DFT results

the gas-phase DI channel e⁻ + GaH3(C2H4) → 2e⁻ + GaH2(C2H4)⁺ + H was studied in CCSD(T)//ωB97X-D3(BJ) (remark: not checked against measurements), where its thermodynamic energy threshold E_thr at 0 K equals 9.57 eV.